First-principles data

Task: estimate the ωB97M-V/SMD//B3LYP-D4 with no outer waters result for aqueous [RuO2(OH)(H2O)2]⁺ (trigonal bipyramidal, singlet) (remark: a closed shell was kept, though an open one is lower).
Answer: Wiberg bond index (WBI) of the Ru–oxo bond 1.52, Wiberg bond index (WBI) between Ru and the hydroxo ligand 0.75, lowest Ru–H2O bond order (Wiberg) 0.32 and maximum ruthenium–water bond order (Wiberg) 0.34